DFT results

L12 Ni$_3$Pd was studied in DFT-LDA, where its volume equals 11 Å³/atom. Within MACE-MPA-0 (machine-learned potential), Rb$_3$CdH$_5$ (space group I4/mcm) is found to have a shear modulus (Hill average) of 11.36 GPa, a Young's modulus (Hill average) of 28.74 GPa, an elastic constant C11 of 32.72 GPa, an elastic constant C12 of 14.22 GPa, an elastic constant C13 of 14.05 GPa and an elastic constant C33 of 33.69 GPa.